{"formula": "La3Ti20N30", "sg": "P2/m", "case": "(10-1) surface", "xc": "r²SCAN", "surface energy [J/m²]": 1.03}